DFT results

We ran hybrid DFT (HSE06) on Ge on In's site with added H near the interface of amorphous HfO2 on amorphous In2O3 (3.1 Å into the amorphous In2O3 from interface 1) (remark: one site in one model; includes a wider rearrangement of the stack; its depth differs with its charge; not checked against measurements) and found that its Eb (positive if bound) vs. interstitial H 4.9 Å into amorphous In2O3, EF at the valence band maximum of amorphous In2O3 is -0.32 eV and its H dissociation energy to interstitial H 4.9 Å into a-In2O3, EF at mid-gap of a-In2O3 is -0.32 eV.